Calculated properties

Si (silicon), B on a lattice site complexed with a monovacancy, charge 0, spin 1/2, about Cs symmetry, nucleus: Si with 4 Si at 2.34 to 2.38 Å, 5.94 Å from the atom with the most spin, mean of 2 alike
functional: HSE06
remark: the isotropic part lacks core polarization
²⁹Si principal hyperfine coupling constant (smallest in magnitude): -15.5 MHz
²⁹Si principal hyperfine coupling constant (intermediate in magnitude): -15.9 MHz
²⁹Si principal hyperfine coupling constant of largest magnitude: -25.7 MHz